Computed values

- amorphous SiO2 with 4.1 OH per nm², reaction O-H* + Ru(tmm)(CO)3 → O-Ru(CO)3(tmm·H)* (Ru(tmm)(CO)3 = tricarbonyl(trimethylenemethane)ruthenium) at a full inhibitor layer of 1,2,4-triazole (bound by triazole + OH* → C2H2N3* + H2O; 3.4 per nm²), less one molecule per cell,, 1.45 nm² cell: r2SCAN+rVV10 (remark: one patch of a glass that a learned potential made; the slab has a lower form) reacting H–C bond distance at the saddle point 1.23 angstrom, reacting Ru–O bond distance at the saddle point 3.09 angstrom, reacting O–H bond distance at the saddle point 1.50 angstrom, reacting Ru–C bond distance at the saddle point 2.54 angstrom